When sigma-9 (221)[1-10] symmetric tilt grain boundary in bcc Mo containing Bi (0.89 nm² per solute atom) is calculated with RPBE (remark: only its sign in r2SCAN was checked against measurements), the ΔW_sep per solute atom (Rice-Wang), solute at the most stable site of either fracture surface, negative for embrittlement is -2.76 eV.